First-principles data

According to RPBE on r2SCAN geometries, Mo-site Ge in amorphous MoN (mean value over the sites sampled) (remark: not checked against measurements; a learned potential made the glass) has a substitution energy (against bulk Ge and bulk Mo) of 2.16 eV.